Calculated properties

With a mean-field microkinetic model on optB88-vdW//rev-vdW-DF2 (worse than guessing on published processes), we obtain for Rh growth on Rh(100) by thermal ALD with alternating pulses of Rh(C₂H₄)₂(acac) and O₂ (doses: 10 Pa for 2 s then 100 Pa for 10 s, with 5 s purges, acac: acetylacetonate) (remark: this model missed its lab check; the model has no sink for the precursor's carbon, so any that stays limits growth; no sign that the precursor is stable; saturation is unsure, as dense layers rebuild the surface) a highest temperature of the ALD window (scanned from 50 to 400 °C) of 400 °C.
With DD-PBE0 on HSE06 geometries, we obtain for the F(O)-V(O) complex in zircon-type HfSiO₄ (charge 0, spin 1/2, about Cs symmetry, nucleus: Si with 2 O at 1.69 Å, with the most spin) (remark: this charge is never the stable one; the isotropic part lacks core polarization) an isotropic ²⁹Si hyperfine coupling a of -17.9 MHz and an axial ²⁹Si hyperfine coupling b (A∥ = a + 2b) of -58.8 MHz.
Calculations on the B(Mg)-F(O) complex in rock-salt MgO (net charge -1, electron spin 1/2, roughly Cs local symmetry) with PBEsol on HSE06 geometries yield a net spin on all the B atoms of 0.60 electrons, a net spin on all the F atoms of 0.02 electrons, a net spin on all the Mg atoms of 0.14 electrons and a net spin on all the O atoms of 0.25 electrons.
Calculations on the etch step *TiF + *O + HF(g) + HF(g) → *TiF-F + *O-H + HF(g), where F is shared with Ti (HF splitting its H-F bond over TiF and O, with a second HF as the proton's relay) on fluorinated anatase TiO₂(101) (5.2 terminal F nm⁻², 5.2 bridging F nm⁻²) (at a site with one Ti that starts bonded to O at 1.86, O at 1.93, O at 1.93, O at 1.96, O at 2.00 and F at 1.98 Å, 1.16 nm² cell) with RPBE//r²SCAN+rVV10 (remark: not checked against measurements; an adsorbed atom ends beneath the surface) yield a reaction energy (from the separated reactants to the separated products, at the best site found) of 1.13 eV.
With HSE06 hybrid DFT, we obtain for the Al(Hf)-Ta(Hf) complex in o-HfO₂ [Pca2₁] (charge +1, spin 1/2, about C1 symmetry, nucleus: Al with 6 O at 1.91 to 1.99 Å, part of the defect, 1.95 Å from the atom with the most spin) (remark: the electron may be partly the host's own; the isotropic part lacks core polarization) an isotropic ²⁷Al hyperfine coupling a of -26.5 MHz and an axial ²⁷Al hyperfine coupling b (A∥ = a + 2b) of 0.91 MHz.
Calculations on the Ga(Si)-Ti(Si) complex in 4H-SiC (4H polytype, charge 0, spin 1/2, on the hexagonal site of Si and the quasi-cubic site of Si, about Cs symmetry, nucleus: Si with 4 C at 1.85 to 1.90 Å, 1.85 Å from the atom with the most spin, mean of 2 alike) with DD-PBE0 on HSE06 geometries (remark: probably depends on the cell's size; the isotropic part lacks core polarization) yield an isotropic ²⁹Si hyperfine coupling a of 11.2 MHz and an axial ²⁹Si hyperfine coupling b (A∥ = a + 2b) of -0.24 MHz.
With harmonic transition-state theory on optB88-vdW//rev-vdW-DF2, we obtain for the surface reaction Pt(CH₃)₂(CO)₂(ads) + H(ads) → Pt(CH₃)(CO)₂(ads) + CH₄(ads) on Pt(111) (remark: the same calculation in rev-vdW-DF2 missed its lab check on barriers) a log10 of the forward rate constant in s⁻¹ (200 °C, per site at unit coverages) of 4.4, a log10 of the forward rate constant in s⁻¹ (300 °C, per site at unit coverages) of 6.0 and a log10 of the forward rate constant in s⁻¹ (400 °C, per site at unit coverages) of 7.2.
With r²SCAN ΔSCF on r²SCAN+rVV10 geometries, we obtain for a surface Ti atom (bonded to 5 N, and to Si of the adsorbate; 0.1 Å below the adsorbate-free surface's top heavy atom; one of 2 alike) beside the adsorbed product of the step Si2Cl6 → SiCl3* + SiCl3* (SiCl3 = trichlorosilyl) on clean (100)-oriented TiN surface (areal coverage of 0.86 per square nanometer) (remark: its lab check passed, but had no case like this; its calibration, in a metal, may not carry over; the product may have lower forms) a core-level Ti 2p3/2 binding energy (from the Fermi level, calibrated to one measured line) of 454.77 eV.
With r2SCAN meta-GGA, we obtain for the Ga(Al)-V(Al) complex in 2H-AlN (spin-polarized, total moment 1 μB at charge state -2 and 0 μB at charge state -3, not the lowest-energy structure but a metastable one at charge state -2) (remark: this method missed its lab check) a transition level above valence band (-2/-3) of 2.38 eV and a transition level below conduction band (-2/-3) of 2.53 eV.
Calculations on the etch reaction MgF2(s) + 2 NH3(g) → Mg(NH2)2(g) + 2 HF(g) of bulk MgF2 [P42/mnm] with ωB97M-V//r²SCAN+rVV10 (remark: only r2SCAN+rVV10 has a lab check's verdict) yield an overall reaction energy per atom removed of 6.76 eV.
Calculations on a Zn atom (bonded to 4 O; 3.49 Å from the defect) at interstitial H (charge -1; as a hydroxyl; nearest metals Zn at 2.4 Å, Zn at 2.6 Å, Zn at 2.7 Å, Zn at 2.7 Å and Zn at 2.7 Å) in amorphous Ga-Zn-O with Ga:Zn = 1:5 with LAK on r²SCAN geometries (remark: such values missed their lab check; a learned potential made the glass; metals trap two of the electrons, and in HSE06 such forms are almost never as stable as charge +1; includes a lasting rearrangement of the glass) yield a quadrupole coupling C_Q of ⁶⁷Zn of 38.1 MHz.
Calculations on the S(P)-Hᵢ complex in zinc-blende InP [F4̄3m] (charge 0, C3v symmetry, local vibrational mode: the highest of 4 found about its light atoms, mainly a stretch of In-H) with r2SCAN meta-GGA (remark: the structure may be metastable in r2SCAN; rough, as the stretch pulls hard on its neighbours) yield an isotope shift of the harmonic wavenumber (D in place of the defect's H) of -387.7 cm-1 and a harmonic H/D wavenumber ratio (D in place of the defect's H) of 1.409.
With LAK on r²SCAN geometries, we obtain for an O atom (bonded to 1 Ga and 3 Zn at 1.86 to 2.06 Å) in a-In–Ga–Zn–O with cation ratio In:Ga:Zn = 3:1:1 (quenched structure 5, no defects) (remark: such values missed their lab check; a learned potential made the glass) a quadrupole coupling C_Q of ¹⁷O of -2.81 MHz.
Calculations on an additional Ti atom in organosilicate glass (SiCOH) with a 25% fraction of CH₂ bridging groups (charge state 0, averaged over the lowest-energy site in each cell) with PBEsol on r²SCAN geometries (remark: not checked against measurements; the glass is a bond-switching model) yield a solution energy (against bulk Ti) of 2.78 eV and a solution energy (against a free Ti atom) of -3.05 eV.
With r²SCAN+rVV10, we obtain for the reaction C2H5* + H* → C2H6(g) (recombinative desorption) at two top atoms that face each other across a trough (Al-C2H5 and As-H) on otherwise adsorbate-free AlAs(110) surface (1.36 nm² surface cell) a zero-point correction to the activation barrier of -0.07 eV and a zero-point correction to the reaction energy (to the separated products) of 0.08 eV.
With HSE06 hybrid DFT, we obtain for the Fe(Ga)-Sn(Ga) complex in α-GaN (charge +1, spin 5/2, about Cs symmetry, nucleus: N with 2 Ga at 1.96 Å, 1 Fe at 1.99 Å and 1 Sn at 2.04 Å, 1.99 Å from the atom with the most spin) an isotropic ¹⁴N hyperfine coupling a of 5.31 MHz, an axial ¹⁴N hyperfine coupling b (A∥ = a + 2b) of 0.97 MHz, a quadrupole coupling eQVzz/h of ¹⁴N of 1.22 MHz, a field-gradient asymmetry η of 0.76, a net spin on the atom (in its Voronoi cell) of 0.143 electrons and a net s spin on the atom (in its PAW sphere) of 0.010 electrons.